First-principles data

| compound | symmetry | case | theory | theoretical band gap [eV] | measured |
|---|---|---|---|---|---|
| MgY₃GaSi | I4/mmm | - | MS-B86bl | 0.00 | - |
| K₂CaCdSb₂ | P4̄m2 | - | HISS | 1.50 | - |
| hawleyite (CdS) | - | under uniaxial strain of -2% in the [001] direction | MGGAC | 2.07 | unstrained CdS (cubic, F-43m): band gap 2.5 eV (298 K) |
| HgZnSSe | P3m1 | +1% biaxial strain in the (0001) plane | AM05 | 0.00 | - |
| TaRh₂Zn | P4/mmm | - | DFT-PBEsol | 0.00 | - |
| Rb₂LaYTe₄ | P2/m | - | DFT-HSE06 | 2.14 | - |
| BaAu₂BAs | I4mm | cell parameters taken from BaIr₂BAs | DFT-HSE06 | 0.00 | - |
| NbTiC | P4/nmm | - | DFT-PBEsol | 0.00 | - |
| La₄Cd₃Ga | R3̄m | - | DFT-HSE06 | 0.00 | - |
| zinc-blende ZnO | - | under uniaxial strain of -1.6% in the [110] direction | DD-RSH-CAM | 3.74 | unstrained ZnO (zinc blende, F-43m): band gap 3.27 eV |
| HgRh₂O₄ | Fd3̄m | - | DD-RSH-CAM | 2.32 | - |
| Co3RhSi8 | Pm-3m | - | HSEsol | 0.00 | - |
| TaVIr₆Al₄ | I4/mmm | - | DFT (LDA) | 0.00 | - |
| Ga₅Al₂P₃Sb₄ | R3m | - | PBE0 | 0.77 | - |
| CaAg4P2 | R-3m | - | DFT-HSE06 | 0.00 | - |
| LaY₄Cu | P4/mmm | - | HSEsol+SOC | 0.00 | - |
| LiIn₃Sb₂Te₂ | P4̄m2 | - | DFT-HSE06 | 0.89 | - |
| AsTaO₄ | Cmc2₁ | - | DFT-PBEsol | 2.87 | - |
| Mg₃Hf₂TiIr₃Ga₃ | Imm2 | (001)-plane biaxial strain: +3.6% | MS2 | 0.97 | - |
| Cr7Ge | Pm-3 | - | optB86b-vdW | 0.00 | - |
| 2H delafossite AgAlO₂ | - | (0001)-plane biaxial strain: +2% | DFT-HSE06 | 2.90 | unstrained AgAlO2 (β, cristobalite type): band gap 2.95 eV |
| NaAlSe₂ | C2/c | (001)-plane biaxial strain: -1.6% | DFT-PBEsol | 2.49 | - |
| LaTi₃ | Cmmm | cell parameters taken from LaSc₃ | PBEsol+DMFT | 0.00 | - |
| Ag₂Zn₄AlSi | P6̄m2 | - | HSE12s | 0.00 | - |